Relaxed structures from a DFT study of interstitial H near the interface of ZrO2/SiO2 on Si(001)

They can include metastable forms and reference structures, such as a clean host or a free molecule. Learned potentials proposed many of the starting structures, and made any amorphous part.

A periodic cell (H5O130Si122Zr33, charge -1), relaxed in r2SCAN:
290
Lattice="10.8885 0 0 0 10.8885 0 1.0815 -0.3679 38.1182" pbc="T T T"
O 2.877 2.756 0.173
Si 9.452 9.303 0.193
Si 4.049 3.889 0.305
O 8.323 8.131 0.267
Si 1.603 1.769 0.423
Si 1.998 7.053 0.398
Si 4.101 9.398 0.432
Si 7.207 6.985 0.504
Si 7.526 1.832 0.585
Si 9.193 3.609 0.626
Si 0.23 8.182 1.518
Si 2.827 0.073 1.62
Si 8.496 0.034 1.705
Si 5.685 2.806 1.671
Si 3.034 5.481 1.748
Si 8.31 5.407 1.821
Si 5.636 8.209 1.755
Si 0.11 2.785 1.871
Si 4.275 1.397 2.986
Si 9.793 6.827 2.999
Si 1.524 9.544 2.997
Si 7.04 9.597 3.048
Si 1.566 4.175 3.093
Si 4.346 6.825 3.149
Si 9.782 1.309 3.199
Si 6.933 4.122 3.182
Si 5.632 0.041 4.394
Si 2.932 2.751 4.394
Si 2.908 8.209 4.398
Si 8.405 8.187 4.377
Si 0.257 -0.038 4.5
Si 8.353 2.719 4.457
Si 0.212 5.513 4.451
Si 5.647 5.485 4.555
Si 1.605 1.383 5.804
Si 6.981 1.376 5.799
Si 4.252 4.095 5.822
Si 9.735 4.109 5.79
Si 1.568 6.862 5.799
Si 7.061 6.855 5.821
Si 9.735 9.514 5.809
Si 4.284 9.559 5.777
Si 8.36 0.008 7.133
Si 0.212 2.74 7.149
Si 2.948 0.029 7.179
Si 5.636 2.741 7.159
Si 2.907 5.484 7.154
Si 8.391 5.463 7.182
Si 5.659 8.204 7.155
Si 11.091 8.172 7.182
Si 4.311 1.39 8.546
Si 9.714 1.372 8.498
Si 1.559 4.125 8.514
Si 6.997 4.094 8.521
Si 4.292 6.82 8.514
Si 1.567 9.539 8.523
Si 7.024 9.557 8.527
Si 9.742 6.819 8.56
Si 5.688 0.032 9.895
Si 11.051 -0.012 9.856
Si 8.343 2.716 9.878
Si 2.95 2.793 9.863
Si 11.092 5.45 9.911
Si 5.643 5.454 9.888
Si 2.945 8.187 9.883
Si 8.362 8.184 9.904
Si 1.556 1.389 11.104
Si 9.679 4.09 11.228
Si 1.579 6.825 11.247
Si 4.349 9.542 11.227
Si 7.021 1.366 11.316
Si 4.312 4.111 11.303
Si 6.985 6.821 11.254
Si 9.7 9.543 11.296
Si 2.96 0.091 12.433
Si 11.054 2.661 12.47
Si 2.957 5.516 12.639
Si 8.331 5.463 12.613
Si 11.101 8.175 12.61
Si 8.321 -0.035 12.728
Si 5.67 2.733 12.692
Si 5.673 8.184 12.665
Si 1.523 4.043 13.754
Si 1.661 9.609 13.776
Si 4.27 1.314 13.968
Si 9.775 1.327 13.965
Si 9.725 6.817 13.971
Si 7.004 4.12 14.072
Si 4.247 6.917 14.084
Si 6.994 9.484 14.192
Si 2.614 2.514 15.111
Si 10.929 5.184 15.116
Si 0.546 0.178 15.198
Si 8.717 2.964 15.237
Si 3.268 8.771 15.254
Si 5.084 10.401 15.278
Si 5.837 5.762 15.359
Si 8.231 7.846 15.502
O 1.556 1.384 15.646
O 9.835 4.083 15.716
O 7.046 6.766 15.805
H 0.83 5.813 16.197
O 3.042 3.316 16.456
O 8.168 2.186 16.565
O 11.184 10.236 16.593
H 5.357 -0.055 16.678
O 2.472 8.638 16.714
O 5.097 5.407 16.767
O 8.899 8.101 16.986
Si 1.27 9.352 17.57
O 6.46 3.549 17.927
Si 2.568 3.374 18.006
O 10.013 5.914 18.02
Si 7.846 2.719 18.064
O 1.048 3.982 18.109
Si 5.296 4.645 18.174
Si 9.768 7.504 18.236
O 11.211 8.238 18.257
O 9.211 3.479 18.541
O 2.635 1.894 18.624
O 3.808 4.2 18.678
Si 10.486 4.503 18.691
O 1.96 10.254 18.716
O 7.44 1.512 19.03
O 5.92 5.57 19.344
Si 2.048 0.74 19.578
O 8.983 7.745 19.657
O 11.434 1.224 19.968
O 6.619 10.095 20.031
Si 7.51 0.55 20.318
O 10.721 4.756 20.257
O 9.1 0.236 20.498
O 2.936 0.547 20.906
Si 6.369 5.192 20.862
Si 10.362 1.003 21.137
O 7.818 4.538 21.108
Si 9.187 7.999 21.259
Zr 5.951 8.814 21.377
O 5.287 4.143 21.497
O 6.354 6.659 21.565
O 10.39 8.939 21.585
O 7.056 1.213 21.71
O 3.251 5.728 21.745
O 10.009 2.4 21.937
Zr 9.713 4.449 21.884
O 4.101 8.21 21.935
O 9.312 6.594 22.112
O 7.851 8.599 22.072
O 2.863 3.114 22.213
Si 3.897 4.339 22.271
O 1.516 7.626 22.254
O 10.992 0.253 22.43
Si 2.996 7.149 22.463
O 5.31 10.309 22.643
Zr 3.169 1 22.838
O 11.295 4.789 23.207
Zr 0.66 9.193 23.203
Zr 7.576 6.633 23.402
O 2.549 9.928 23.359
Zr 6.58 0.846 23.624
O 4.896 1.958 23.685
O 1.602 1.773 23.813
O 3.854 4.564 23.925
O 6.458 5.008 23.923
O 8.852 4.858 23.995
Zr 10.423 1.494 24.093
O 8.409 1.976 24.089
O 3.334 7.175 24.126
O 5.872 7.619 24.11
Zr 1.844 3.797 24.239
Zr 4.409 9.188 24.231
Zr 10.419 6.002 24.829
O 11.453 7.81 24.781
O 8.722 7.451 24.856
O 10.641 10.562 24.864
O 6.23 10.132 24.962
Zr 7.511 3.61 25.145
Zr 5.021 5.926 25.096
O 3.72 0.288 25.159
O 10.987 3.06 25.349
O 6.586 1.663 25.647
O 1.377 5.446 25.558
Zr 4.535 2.191 25.844
O 2.706 2.995 25.993
O 5.583 3.999 26.054
O 3.721 8.72 26.134
Zr 2.123 7.283 26.153
O 6.694 6.254 26.434
O 3.749 6 26.646
O 8.566 9.773 26.59
O 9.775 5.982 26.7
Zr 6.776 -0.241 26.872
Zr 8.286 7.598 26.882
O 1.466 0.746 26.992
O 8 3.74 27.04
O 1.298 9.098 27.012
Zr 10.496 10.344 26.955
Zr 3.026 10.43 27.032
O 9.924 1.419 27.159
Zr 0.944 2.699 27.275
O 4.716 0.855 27.465
O 6.482 8.806 27.696
Zr 6.5 4.899 28.037
O 9.979 8.012 28.053
O 1.843 6.814 28.198
O 7.274 1.104 28.328
O 10.411 3.909 28.313
O 2.269 3.737 28.451
Zr 8.911 2.466 28.558
O 4.907 3.634 28.604
Zr 3.353 5.457 28.657
O 8.032 6.197 28.674
Zr 9.978 5.883 28.87
O 5.21 6.373 29.003
O 2.856 9.598 28.978
O 10.616 10.325 29.065
Zr 0.852 8.522 29.185
Zr 5.61 1.832 29.38
O 0.914 1.84 29.504
O 7.302 3.452 29.553
Zr 5.787 8.335 29.571
O 5.401 10.467 29.838
O 3.725 1.456 30.041
O 10.971 7.017 30.248
Zr 2.36 2.936 30.371
O 9.254 1.858 30.454
O 2.818 5.108 30.54
O 7.411 8.23 30.577
Zr 3.536 10.303 30.701
Zr 10.939 0.469 30.8
O 9.568 4.599 30.852
O 4.422 8.452 31.089
O 1.095 9.423 31.057
O 5.852 2.505 31.427
Zr 7.929 3.257 31.567
O 2.015 0.882 31.813
O 1.041 3.503 31.855
Si 10.621 4.426 32.056
O 3.542 3.409 32.242
O 7.097 4.969 32.245
Si 7.721 8.431 32.152
O 9.86 0.097 32.45
O 11.355 5.756 32.525
O 2.445 7.255 32.544
O 9.176 7.881 32.46
O 7.444 9.975 32.535
Zr 11.175 7.903 32.569
Si 4.86 2.63 32.715
Zr 2.537 5.205 32.668
O 7.816 1.735 32.833
O 3.268 9.872 32.938
O 6.516 7.606 32.962
Si 8.403 0.268 33.126
Si 2.799 0.511 33.208
O 4.303 1.168 33.153
O 4.761 5.935 33.174
Zr 4.135 7.988 33.209
O 9.768 3.662 33.251
Si 6.407 5.949 33.296
O 5.468 3.371 34.043
H 10.94 7.005 34.205
O 11.196 9.169 34.156
O 1.961 0.845 34.513
O 2.337 5.32 34.635
O 7.236 5.857 34.698
O 8.271 0.123 34.751
Si 10.002 3.515 34.904
O 3.553 7.62 35.077
O 11.521 2.943 35.26
O 8.802 2.588 35.446
Si 10.796 8.202 35.416
O 3.497 2.628 35.536
O 9.693 4.993 35.475
O 9.231 7.574 35.534
Si 1.969 2.021 35.628
Si 5.129 2.856 35.569
Si 7.832 1.313 35.747
O 6.215 1.631 35.724
Si 8.524 6.133 35.671
Si 2.474 6.542 35.69
O 1.109 7.296 36.108
O 5.454 3.851 36.827
O 10.714 9.299 36.75
O 1.875 1.332 37.097
O 2.894 5.866 37.12
O 7.883 5.996 37.169
O 8.169 0.851 37.25
H 5.832 9.598 37.339
H 10.759 3.671 37.417
O 4.102 7.89 38.093

A periodic cell (H5O130Si122Zr33, charge -1), relaxed in r2SCAN:
290
Lattice="10.8885 0 0 0 10.8885 0 1.0815 -0.3679 38.1182" pbc="T T T"
O 2.899 2.639 0.157
O 8.34 8.075 0.241
Si 1.618 1.635 0.348
Si 4.06 3.776 0.251
Si 9.465 9.251 0.293
Si 2.019 7.031 0.393
Si 4.129 9.359 0.449
Si 7.207 6.943 0.512
Si 7.552 1.783 0.561
Si 9.205 3.558 0.586
Si 2.842 0.017 1.635
Si 5.697 2.736 1.649
Si 0.261 8.131 1.562
Si 8.493 0 1.732
Si 3.055 5.409 1.689
Si 0.142 2.717 1.79
Si 8.324 5.348 1.798
Si 5.652 8.164 1.772
Si 4.295 1.341 2.984
Si 1.578 4.113 3.041
Si 9.799 6.764 3.001
Si 1.552 9.5 3.022
Si 4.35 6.755 3.125
Si 7.051 9.548 3.067
Si 9.818 1.284 3.179
Si 6.944 4.064 3.158
Si 5.646 -0.001 4.401
Si 2.946 2.711 4.371
Si 8.374 2.677 4.441
Si 0.238 5.449 4.428
Si 2.93 8.146 4.396
Si 8.424 8.138 4.379
Si 5.662 5.431 4.535
Si 0.272 10.818 4.498
Si 1.625 1.349 5.794
Si 7.004 1.337 5.791
Si 4.265 4.051 5.807
Si 9.754 4.065 5.778
Si 1.581 6.807 5.788
Si 7.072 6.807 5.809
Si 4.301 9.508 5.773
Si 9.753 9.476 5.804
Si 8.379 -0.029 7.128
Si 0.232 2.703 7.142
Si 5.654 2.704 7.147
Si 2.926 5.442 7.146
Si 5.679 8.161 7.15
Si 2.967 -0.01 7.168
Si 8.411 5.423 7.17
Si 0.222 8.131 7.17
Si 9.733 1.337 8.49
Si 4.33 1.354 8.535
Si 1.576 4.089 8.508
Si 7.014 4.059 8.509
Si 4.308 6.783 8.506
Si 9.758 6.784 8.549
Si 1.584 9.503 8.511
Si 7.042 9.521 8.519
Si 11.072 -0.045 9.846
Si 5.708 0.002 9.886
Si 8.362 2.685 9.868
Si 2.97 2.759 9.855
Si 5.664 5.422 9.878
Si 11.111 5.42 9.902
Si 2.965 8.157 9.873
Si 8.382 8.153 9.896
Si 1.574 1.358 11.096
Si 9.695 4.064 11.218
Si 1.598 6.8 11.238
Si 7.002 6.793 11.245
Si 4.365 9.516 11.218
Si 7.04 1.339 11.307
Si 4.331 4.083 11.293
Si 9.72 9.516 11.287
Si 2.98 0.067 12.428
Si 11.072 2.636 12.459
Si 8.35 5.44 12.604
Si 2.978 5.495 12.628
Si 11.123 8.154 12.602
Si 8.343 -0.057 12.719
Si 5.692 2.71 12.684
Si 5.691 8.162 12.653
Si 1.541 4.024 13.738
Si 1.679 9.591 13.774
Si 4.29 1.297 13.961
Si 9.792 1.31 13.959
Si 9.744 6.799 13.96
Si 7.022 4.103 14.065
Si 4.264 6.903 14.074
Si 7.012 9.464 14.178
Si 2.635 2.505 15.1
Si 10.95 5.168 15.102
Si 0.568 0.17 15.191
Si 8.737 2.953 15.23
Si 5.857 5.754 15.347
Si 3.288 8.759 15.252
Si 5.106 10.383 15.268
Si 8.252 7.834 15.489
O 1.579 1.375 15.639
O 9.858 4.069 15.71
O 7.073 6.749 15.798
H 0.853 5.796 16.182
O 3.057 3.323 16.44
O 8.191 2.187 16.568
O 11.207 10.236 16.592
H 5.383 -0.075 16.67
O 2.5 8.644 16.72
O 5.107 5.416 16.755
O 8.919 8.106 16.972
Si 1.294 9.357 17.569
O 6.495 3.584 17.917
Si 2.591 3.385 17.991
O 10.028 5.926 18.012
Si 7.87 2.739 18.058
O 1.073 3.997 18.107
Si 5.317 4.665 18.165
Si 9.788 7.517 18.226
O 11.234 8.243 18.255
O 9.238 3.489 18.543
O 2.657 1.902 18.603
O 3.833 4.205 18.668
Si 10.51 4.519 18.683
O 1.972 10.264 18.722
O 7.446 1.544 19.031
O 5.931 5.598 19.334
Si 2.059 0.761 19.565
O 9.006 7.773 19.649
O 11.446 1.26 19.943
O 6.627 10.133 20.041
O 10.743 4.786 20.249
Si 7.521 0.588 20.321
O 9.112 0.278 20.499
O 2.94 0.588 20.903
Si 6.383 5.239 20.854
Si 10.38 1.048 21.119
O 7.834 4.59 21.105
Si 9.206 8.045 21.246
Zr 5.958 8.86 21.393
O 5.301 4.194 21.497
O 6.368 6.71 21.552
O 10.405 8.992 21.576
O 7.069 1.256 21.711
O 3.264 5.785 21.742
O 10.027 2.445 21.924
Zr 9.73 4.502 21.874
O 4.101 8.267 21.905
O 9.336 6.644 22.108
O 7.872 8.641 22.066
O 2.877 3.168 22.207
Si 3.91 4.394 22.264
O 1.523 7.675 22.259
O 11.026 0.308 22.411
Si 3.008 7.208 22.456
O 5.306 10.371 22.653
Zr 3.183 1.051 22.827
O 11.309 4.842 23.203
Zr 0.672 9.249 23.195
Zr 7.596 6.695 23.391
O 2.563 9.981 23.368
Zr 6.587 0.904 23.624
O 4.903 2.016 23.684
O 1.621 1.829 23.812
O 3.865 4.625 23.917
O 6.475 5.074 23.912
O 8.868 4.917 23.991
Zr 10.436 1.566 24.058
O 8.419 2.04 24.077
O 3.35 7.243 24.122
O 5.883 7.689 24.082
Zr 1.86 3.853 24.233
Zr 4.421 9.259 24.25
Zr 10.431 6.061 24.827
O 11.465 7.873 24.784
O 10.637 10.631 24.838
O 8.731 7.508 24.858
O 6.259 10.189 24.963
Zr 7.525 3.67 25.133
Zr 5.035 5.989 25.081
O 3.74 0.344 25.173
O 10.996 3.12 25.334
O 6.599 1.724 25.644
O 1.389 5.505 25.557
Zr 4.547 2.252 25.843
O 2.718 3.059 25.991
O 5.6 4.064 26.03
Zr 2.144 7.34 26.145
O 3.734 8.786 26.155
O 6.696 6.336 26.428
O 3.765 6.05 26.631
O 8.596 9.806 26.624
O 9.779 6.045 26.697
Zr 6.805 -0.177 26.871
Zr 8.302 7.64 26.889
Zr 10.52 10.442 26.922
O 1.482 0.816 26.979
O 8.005 3.806 27.032
O 1.308 9.161 27.015
O 9.924 1.495 27.144
Zr 3.042 10.497 27.061
Zr 0.944 2.768 27.264
O 4.734 0.917 27.468
O 6.461 8.897 27.709
Zr 6.506 4.965 28.019
O 9.995 8.01 28.12
O 1.893 6.893 28.196
O 7.285 1.171 28.326
O 10.404 3.981 28.305
O 2.259 3.795 28.449
Zr 8.909 2.536 28.561
O 4.911 3.716 28.561
Zr 3.374 5.494 28.654
O 8.029 6.251 28.663
Zr 9.966 5.922 28.896
O 5.207 6.449 28.998
O 2.838 9.735 29.038
O 10.633 10.381 29.018
Zr 0.868 8.567 29.142
Zr 5.607 1.913 29.366
O 0.861 1.93 29.477
O 7.303 3.515 29.549
Zr 5.73 8.409 29.565
O 5.411 10.584 29.877
O 3.695 1.571 30.001
O 11.05 7.018 30.271
Zr 2.304 3.002 30.378
O 9.255 1.921 30.457
O 2.86 5.132 30.536
O 7.35 8.251 30.552
Zr 10.89 0.53 30.757
O 9.531 4.737 30.849
Zr 3.586 10.453 30.762
O 0.965 9.42 31.047
O 4.402 8.567 31.124
O 5.826 2.557 31.392
Zr 7.896 3.295 31.599
O 1.913 0.942 31.768
O 0.993 3.731 31.849
Si 10.521 4.577 32.113
Si 7.658 8.424 32.133
O 7.014 4.998 32.244
O 3.494 3.418 32.274
Zr 11.127 7.954 32.339
O 9.842 0.019 32.394
O 2.37 7.255 32.445
O 9.124 7.869 32.388
O 7.401 9.963 32.533
Si 4.82 2.603 32.683
Zr 2.486 5.213 32.673
O 7.8 1.691 32.761
O 11.178 5.881 32.787
O 4.236 1.09 32.905
O 6.451 7.619 32.945
O 3.071 9.899 32.954
Si 8.398 0.239 33.086
Si 2.673 0.579 33.218
O 9.603 3.698 33.167
O 4.665 5.979 33.179
Zr 3.993 8.036 33.204
Si 6.31 5.975 33.29
O 5.526 3.238 34.005
O 11.141 8.74 34.156
O 1.871 1.01 34.485
O 2.353 5.222 34.624
O 8.37 0.087 34.711
O 7.099 5.881 34.713
Si 9.838 3.459 34.847
O 3.318 7.637 35.043
O 11.24 2.77 35.126
O 3.645 2.305 35.441
O 8.556 2.631 35.369
O 9.553 4.955 35.414
Si 5.183 2.674 35.531
O 9.174 7.508 35.452
Si 10.681 8.15 35.58
Si 7.837 1.229 35.723
O 6.219 1.415 35.698
Si 8.415 6.084 35.656
Si 2.353 6.462 35.66
Si 1.951 2.156 35.774
O 11.732 6.976 35.95
H 1.963 3.378 36.609
O 5.518 3.695 36.783
O 10.76 9.226 36.821
O 1.956 1.008 37.04
O 2.822 5.904 37.107
O 8.266 0.788 37.21
O 7.827 6.002 37.174
H 10.693 3.609 37.349
H 5.871 9.568 37.366
O 4.138 7.85 38.083

A periodic cell (H5O130Si122Zr33, charge -1), relaxed in r2SCAN:
290
Lattice="10.8885 0 0 0 10.8885 0 1.0815 -0.3679 38.1182" pbc="T T T"
O 3.196 8.283 0.048
O 2.952 2.697 0.319
Si 4.131 3.822 0.306
O 8.465 8.071 0.263
Si 9.582 9.255 0.292
Si 7.757 1.807 0.534
Si 7.336 6.935 0.533
Si 2.134 7.119 0.477
Si 4.306 9.377 0.54
Si 1.867 1.516 0.634
Si 9.419 3.564 0.576
Si 5.848 2.746 1.602
Si 0.377 8.19 1.627
Si 8.612 0.004 1.749
Si 3.155 5.454 1.741
Si 8.499 5.344 1.791
Si 5.807 8.144 1.833
Si 0.273 2.676 1.865
Si 3.096 10.863 1.863
Si 9.931 6.777 3.034
Si 4.515 1.388 3.078
Si 1.705 4.114 3.084
Si 7.091 4.062 3.143
Si 1.674 9.498 3.13
Si 7.188 9.554 3.11
Si 9.917 1.267 3.236
Si 4.472 6.762 3.179
Si 3.088 2.728 4.419
Si 8.552 8.139 4.419
Si 5.808 0.002 4.476
Si 8.481 2.676 4.475
Si 0.355 5.446 4.466
Si 5.798 5.416 4.547
Si 3.049 8.13 4.471
Si 0.386 10.83 4.567
Si 1.749 1.364 5.836
Si 4.397 4.062 5.849
Si 9.86 4.066 5.81
Si 1.694 6.79 5.843
Si 7.185 6.804 5.835
Si 4.418 9.516 5.819
Si 7.139 1.342 5.859
Si 9.869 9.473 5.855
Si 3.072 -0.009 7.209
Si 8.5 -0.034 7.184
Si 0.339 2.706 7.177
Si 5.761 2.7 7.191
Si 3.042 5.434 7.193
Si 8.512 5.42 7.202
Si 0.33 8.121 7.214
Si 5.787 8.154 7.184
Si 9.845 1.338 8.536
Si 1.678 4.087 8.545
Si 7.113 4.06 8.547
Si 4.41 6.785 8.548
Si 1.684 9.501 8.548
Si 4.426 1.355 8.574
Si 9.852 6.779 8.584
Si 7.142 9.517 8.555
Si 0.281 -0.053 9.889
Si 5.797 -0.005 9.914
Si 8.452 2.678 9.9
Si 3.057 2.75 9.893
Si 0.311 5.412 9.931
Si 5.754 5.415 9.916
Si 8.471 8.144 9.93
Si 3.054 8.153 9.909
Si 1.661 1.353 11.137
Si 9.776 4.06 11.245
Si 4.447 9.518 11.246
Si 7.119 1.333 11.335
Si 4.412 4.076 11.328
Si 1.677 6.793 11.265
Si 7.085 6.791 11.278
Si 9.801 9.507 11.321
Si 3.062 0.061 12.466
Si 11.139 2.626 12.484
Si 8.425 5.431 12.632
Si 11.194 8.135 12.633
Si 8.41 -0.07 12.744
Si 5.764 2.696 12.716
Si 3.046 5.483 12.654
Si 5.758 8.158 12.673
Si 1.597 4.018 13.761
Si 1.746 9.579 13.79
Si 4.359 1.292 14.007
Si 9.848 1.304 13.979
Si 9.806 6.788 13.995
Si 7.084 4.101 14.085
Si 4.319 6.906 14.085
Si 7.064 9.458 14.199
Si 2.675 2.489 15.122
Si 11.007 5.152 15.139
Si 0.614 0.147 15.197
Si 8.785 2.94 15.254
Si 3.336 8.749 15.286
Si 5.163 10.371 15.309
Si 5.895 5.747 15.355
Si 8.287 7.824 15.499
O 1.633 1.343 15.648
O 9.917 4.044 15.734
O 7.113 6.734 15.816
H 0.915 5.775 16.218
O 3.045 3.321 16.463
O 8.204 2.171 16.572
O 11.23 10.199 16.581
H 5.457 -0.098 16.709
O 5.096 5.412 16.734
O 2.527 8.619 16.739
O 8.943 8.123 16.974
Si 1.306 9.329 17.578
O 6.465 3.571 17.87
Si 2.561 3.379 18.01
O 10.013 5.916 17.989
Si 7.838 2.729 18.054
O 1.043 3.987 18.127
Si 5.29 4.65 18.144
Si 9.788 7.506 18.23
O 11.244 8.217 18.263
O 9.196 3.49 18.548
O 2.624 1.897 18.618
O 3.808 4.206 18.666
Si 10.474 4.514 18.69
O 1.966 10.254 18.721
O 7.384 1.543 19.022
O 5.902 5.581 19.308
Si 2.016 0.75 19.57
O 8.976 7.753 19.631
O 11.388 1.233 19.916
O 6.551 10.124 20.009
Si 7.453 0.569 20.304
O 10.679 4.798 20.253
O 9.048 0.263 20.463
Si 6.288 5.224 20.846
O 2.881 0.573 20.91
Si 10.313 1.034 21.091
O 7.735 4.573 21.111
Si 9.123 8.031 21.234
Zr 5.859 8.86 21.366
O 5.19 4.185 21.467
O 6.259 6.699 21.528
O 10.301 8.997 21.572
O 7.004 1.227 21.697
O 3.156 5.771 21.717
O 9.941 2.433 21.885
Zr 9.634 4.486 21.861
O 4.001 8.255 21.865
O 7.773 8.621 22.023
O 9.247 6.631 22.094
O 2.766 3.153 22.182
Si 3.798 4.379 22.242
O 1.422 7.673 22.223
O 10.961 0.309 22.387
Si 2.905 7.2 22.421
O 5.217 10.362 22.624
Zr 3.085 1.052 22.837
O 11.202 4.831 23.185
Zr 11.467 9.246 23.178
Zr 7.481 6.68 23.359
O 2.47 9.969 23.35
Zr 6.487 0.898 23.61
O 4.814 2.023 23.657
O 1.515 1.827 23.808
O 3.75 4.606 23.897
O 6.355 5.063 23.882
Zr 10.33 1.558 24.037
O 8.756 4.914 23.96
O 5.773 7.686 24.043
O 8.31 2.047 24.051
O 3.244 7.229 24.088
Zr 1.745 3.847 24.231
Zr 4.322 9.247 24.216
Zr 10.322 6.073 24.781
O 8.617 7.521 24.805
O 11.365 7.868 24.751
O 10.499 10.618 24.803
O 6.132 10.19 24.943
O 3.631 0.365 25.128
Zr 7.414 3.675 25.1
Zr 4.906 5.987 25.054
O 10.876 3.103 25.317
O 1.27 5.502 25.534
O 6.49 1.722 25.632
Zr 4.433 2.264 25.826
O 2.603 3.054 25.987
O 5.485 4.067 26.008
Zr 2.043 7.325 26.126
O 3.614 8.792 26.109
O 6.563 6.337 26.365
O 9.642 6.041 26.634
O 3.662 6.053 26.627
O 8.443 9.83 26.575
Zr 8.152 7.662 26.826
Zr 6.66 -0.17 26.861
O 1.326 0.802 26.896
Zr 10.373 10.425 26.892
O 7.876 3.826 27.003
O 1.182 9.157 26.962
Zr 2.895 10.503 26.994
O 9.777 1.481 27.14
Zr 0.825 2.76 27.262
O 4.585 0.926 27.45
O 6.329 8.877 27.661
Zr 6.343 4.972 27.964
O 9.868 8.05 28.013
O 10.281 3.976 28.248
O 1.771 6.901 28.173
O 7.131 1.165 28.325
O 2.124 3.839 28.43
Zr 8.757 2.558 28.515
O 4.747 3.694 28.52
O 7.882 6.286 28.569
Zr 3.229 5.522 28.725
Zr 9.824 5.945 28.792
O 5.106 6.425 28.98
O 2.704 9.727 28.954
O 10.502 10.38 28.996
Zr 11.631 8.579 29.082
Zr 5.435 1.924 29.336
O 11.706 1.89 29.39
O 7.102 3.492 29.503
Zr 5.644 8.388 29.533
O 5.268 10.521 29.841
O 3.563 1.539 30.043
O 10.904 7.044 30.194
O 9.148 1.972 30.408
Zr 2.194 3.047 30.353
O 7.296 8.303 30.484
O 9.239 4.835 30.623
O 2.756 5.094 30.586
Zr 10.791 0.579 30.694
Zr 3.44 10.379 30.693
O 4.227 8.454 31.029
O 0.932 9.425 30.987
O 5.613 2.658 31.407
Zr 7.684 3.313 31.541
O 11.546 3.731 31.512
Si 10.259 4.642 31.837
O 1.755 0.94 31.859
Si 7.613 8.502 32.058
O 9.753 0.091 32.322
O 6.966 5.027 32.282
O 9.09 7.998 32.334
Zr 11.08 7.973 32.285
O 3.221 3.371 32.387
O 7.311 10.035 32.45
O 10.89 5.889 32.634
O 2.161 7.063 32.595
Si 4.621 2.628 32.705
O 7.663 1.731 32.761
O 3.006 9.83 32.842
O 4.154 1.079 32.913
O 9.344 3.802 32.937
O 6.466 7.676 32.89
Si 8.313 0.286 33.019
Zr 2.005 4.963 32.992
Zr 3.856 7.869 33.117
Si 2.633 0.483 33.177
O 4.71 6.027 33.231
Si 6.321 6.068 33.299
O 5.295 3.239 34.06
O 11.117 8.776 34.12
O 11.587 3.812 34.18
Si 10.041 3.702 34.476
O 8.407 0.06 34.639
O 2.089 0.806 34.642
O 2.691 5.31 34.767
O 7.059 6.002 34.752
O 3.35 7.819 35.081
O 9.598 2.319 35.17
O 9.371 4.881 35.352
O 9.23 7.502 35.479
Si 10.738 8.149 35.545
Si 8.416 1.322 35.633
Si 5.516 2.669 35.575
O 6.987 2.059 35.664
Si 8.394 6.125 35.659
Si 2.482 6.592 35.704
O 4.373 1.533 35.772
O 11.787 6.95 35.846
Si 2.749 1.517 35.954
H 2.231 2.876 36.09
O 5.433 3.745 36.813
O 10.874 9.201 36.815
O 8.681 0.82 37.142
O 7.884 6.027 37.21
O 2.857 6.055 37.192
O 2.408 0.635 37.286
H 10.95 3.568 37.328
H 6.025 9.648 37.477
